According to r²SCAN+rVV10, AgInSe2 [No. 26] has a calculated density of 5.74 g/cm^3, a formation energy with respect to competing phases of 7 meV per atom and an atomization energy per atom of 3.30 eV/atom. Experiment gives AgInSe2 (I-42d) a cohesive energy of 3.122 eV per atom (heat of atomization). Experiment gives AgInSe2 (chalcopyrite, I-42d) a density of 5.81 g/cm³ (X-ray).
At the optB86b-vdW level, YGeTe4 [No. 129] shows a calculated density of 6.38 g/cm^3, a formation energy with respect to competing phases of 16 meV per atom and a DOS(E_F) of 0.19 per eV per atom.
At the DFT (r2SCAN) level, TlSn2SbTe2 [No. 164] shows a calculated density of 7.11 g/cm^3, a formation energy with respect to competing phases of 62 meV per atom, an atomization energy per atom of 2.77 eV/atom and a DOS(E_F) of 0.56 per eV per atom.
According to DFT (r2SCAN), AcGe [Cmcm] has a calculated density of 8.22 g/cm^3, an atomization energy per atom of 4.50 eV/atom and a DOS(E_F) of 0.544 per eV per atom.
According to DFT (r2SCAN), Sr12Sn4OS15 [I-43m] has a calculated density of 3.93 g/cm^3, a formation energy with respect to competing phases of 60 meV per atom and an atomization energy per atom of 4.53 eV/atom.
According to DFT (r2SCAN), Ti4GeSi7 [P-1] has a calculated density of 4.42 g/cm^3, a formation energy with respect to competing phases of 21 meV per atom, an atomization energy per atom of 5.13 eV/atom and a DOS(E_F) of 0.23 per eV per atom.
According to DFT (r2SCAN), Li2MgSiTe4 [No. 82] has a calculated density of 3.88 g/cm^3, a formation energy with respect to competing phases of 4 meV per atom and an atomization energy per atom of 3.08 eV/atom.
According to DFT (LDA), Ba4As3 [No. 220] has a calculated density of 5.65 g/cm^3, a formation energy with respect to competing phases of 37 meV per atom and a DOS(E_F) of 1.20 per eV per atom.
At the r²SCAN+rVV10 level, NdAsSe [No. 38] shows a calculated density of 6.78 g/cm^3 and a formation energy with respect to competing phases of 10 meV per atom.
At the r²SCAN+rVV10 level, C15 TaV2 [Fd-3m] shows a calculated density of 10.58 g/cm^3, a formation energy with respect to competing phases of 14 meV per atom, an atomization energy per atom of 6.19 eV/atom and a DOS(E_F) of 1.70 per eV per atom.
According to r²SCAN+rVV10, orthorhombic InS [No. 58] has a calculated density of 5.15 g/cm^3, a formation energy with respect to competing phases of -35 meV per atom and an atomization energy per atom of 3.57 eV/atom. Experimentally, it has a density of 5.18 g/cm³.
According to r²SCAN+U, Ag4NiCo2MnO8 [No. 149] has a calculated density of 7.26 g/cm^3 and a formation energy with respect to competing phases of 3 meV per atom.
According to DFT (r2SCAN), Mn5FeAs4 [No. 115] has a calculated density of 5.26 g/cm^3, a formation energy with respect to competing phases of 93 meV per atom, an atomization energy per atom of 3.53 eV/atom and a DOS(E_F) of 0.23 per eV per atom.
According to DFT (r2SCAN), ErHgGa [P63mc] has a calculated density of 11.26 g/cm^3, a formation energy with respect to competing phases of -21 meV per atom and a DOS(E_F) of 0.12 per eV per atom.
According to r²SCAN+D4, GeSeS [No. 59] has a calculated density of 4.22 g/cm^3 and a formation energy with respect to competing phases of 44 meV per atom. Measurements on GeSeS (α) find a density of 4 g/cm³.
At the r²SCAN+rVV10 level, Zn9Ga4Te11 [No. 6] shows a calculated density of 5.60 g/cm^3 and an atomization energy per atom of 2.73 eV/atom.
At the DFT (r2SCAN) level, CaHfTeO6 [No. 149] shows a calculated density of 6.00 g/cm^3, a formation energy with respect to competing phases of 32 meV per atom and an atomization energy per atom of 5.63 eV/atom.
At the DFT (r2SCAN) level, post-perovskite CaTiO3 [Cmcm] shows a calculated density of 4.12 g/cm^3 and an atomization energy per atom of 6.43 eV/atom. Experimentally, CaTiO3 (perovskite, Pnma) has a density of 4.01 g/cm³ (from specific gravity).
At the DFT (r2SCAN) level, MnGe5Te6Se [R3m] shows a calculated density of 5.90 g/cm^3 and a formation energy with respect to competing phases of 49 meV per atom.
According to DFT (r2SCAN), YMgAu4 [No. 216] has a calculated density of 12.50 g/cm^3, a formation energy with respect to competing phases of 187 meV per atom, an atomization energy per atom of 3.78 eV/atom and a DOS(E_F) of 0.56 per eV per atom.
At the r²SCAN+rVV10 level, Sc2HfS4 [No. 12] shows a calculated density of 4.86 g/cm^3, a formation energy with respect to competing phases of 36 meV per atom, an atomization energy per atom of 5.97 eV/atom and a DOS(E_F) of 0.32 per eV per atom.
At the DFT (r2SCAN) level, BiCl3 [R-3c] shows a calculated density of 4.39 g/cm^3 and a formation energy with respect to competing phases of 9 meV per atom. In the lab, BiCl3 (Pna21) shows a density of 4.75 g/cm³ (given as specific gravity).
According to DFT (r2SCAN), NaCaTi2W2Co4GeAs5 [Pm] has a calculated density of 7.25 g/cm^3, a formation energy with respect to competing phases of 54 meV per atom and an atomization energy per atom of 4.64 eV/atom.
At the r²SCAN+U level, CoPtO3 [No. 148] shows a calculated density of 9.28 g/cm^3 and a formation energy with respect to competing phases of 55 meV per atom.
According to DFT (r2SCAN), CdGa2GeAs4 [I-42m] has a calculated density of 5.41 g/cm^3, a formation energy with respect to competing phases of 12 meV per atom and an atomization energy per atom of 3.05 eV/atom.
At the r²SCAN+rVV10 level, Zr2TiS3Cl3 [No. 2] shows a calculated density of 3.66 g/cm^3, a formation energy with respect to competing phases of 17 meV per atom, an atomization energy per atom of 5.28 eV/atom and a DOS(E_F) of 0.14 per eV per atom.
At the DFT (r2SCAN) level, Li2La3Ga2Ge3O5 [R-3m] shows a calculated density of 5.65 g/cm^3, a formation energy with respect to competing phases of 76 meV per atom, an atomization energy per atom of 5.13 eV/atom and a DOS(E_F) of 0.07 per eV per atom.
According to r²SCAN+U, Mn2PtO6 [P-31m] has a calculated density of 7.74 g/cm^3 and a formation energy with respect to competing phases of 26 meV per atom.
At the DFT (r2SCAN) level, Ni3Hf7S14 [No. 147] shows a calculated density of 6.81 g/cm^3, a formation energy with respect to competing phases of 47 meV per atom and a DOS(E_F) of 0.11 per eV per atom.
At the DFT (r2SCAN) level, Be4TeO7 [P63mc] shows a calculated density of 4.20 g/cm^3, a formation energy with respect to competing phases of -65 meV per atom and an atomization energy per atom of 5.47 eV/atom. Measurements on Be4TeO7 (cubic, F-43m) find a density of 4.2 g/cm³ (powder, measured density).
At the DFT (r2SCAN) level, La3Ga3Al2SnO14 [No. 150] shows a calculated density of 5.62 g/cm^3, a formation energy with respect to competing phases of 17 meV per atom and an atomization energy per atom of 5.98 eV/atom.
According to r²SCAN+rVV10, K6O2Se [P-31m] has a calculated density of 2.03 g/cm^3, a formation energy with respect to competing phases of 65 meV per atom and an atomization energy per atom of 2.73 eV/atom.